Simulation summary

Pt7Zn2 [P-31m] was studied in SOGGA11, where its theoretical energy band gap equals 0.0 eV.